crystal & space group & functional & lowest zone-center optical phonon frequency (negative if imaginary) [cm⁻¹] \\
\hline
trigonal SrCu2Se2 & P-3m1 & PBEsol & 42.23 \\